DFT results

fluorine segregated at the Mo(001)∥TiN(001) coincidence interface, lowest-energy interstitial site, 1 solute per 0.79 nm², 8:9 surface-cell coincidence, twist 45°, TiN strain -0.7% and -0.7% by DFT (r2SCAN) (remark: not checked against measurements; an idealized interface, with no sites tried inside the TiN) → E_seg relative to a substitutional site in bulk Mo (negative if bound) -2.98 eV
Sc at the Σ5 (310)[001] symmetric tilt grain boundary in bcc Mo, substituting for Mo 1.2 Å from the boundary plane, one solute atom per 0.78 nm² by DFT (r2SCAN) (remark: this method missed its lab check) → E_seg relative to a substitutional site in bulk Mo (negative if bound) -0.10 eV
P at the coincidence interface of Mo(110) with Ru(0001), substituting on the most open Mo site, one solute atom per 1.05 nm², matched at 15:16 surface cells, rotated by 24.7°, Ru strained by 3% and 0.9% by DFT (r2SCAN) (remark: not checked against measurements; an idealized interface, with no sites tried inside the Ru) → E_seg relative to a substitutional site in bulk Mo (negative if bound) -1.08 eV
silicon at the coincidence-lattice interface of molybdenum (110) with the oxygen-terminated (0001) face of α-quartz SiO2, lowest-energy interstitial site, 1 solute per 1.19 nm², 17:6 surface-cell coincidence, twist 4.7°, SiO2 strain -0.9% and -4.3% by DFT (r2SCAN) (remark: not checked against measurements; an idealized interface, with no sites tried inside the SiO2; the partner has distorted) → E_seg relative to a substitutional site in bulk Mo (negative if bound) -0.57 eV
Mn at the Mo/β-Si3N4 coincidence phase boundary, (110) plane of Mo against (0001) plane of β-Si3N4, areal solute density 1/1.05 nm⁻², commensurate 15:2 surface cells, θ = 19.5°, ε(Si3N4) = 3.6%, 1.5% by RPBE (remark: not checked against measurements; an idealized interface, with no sites tried inside the Si3N4) → min E_seg vs. substitutional solute in bulk Mo (E_seg < 0: segregation favored) -0.64 eV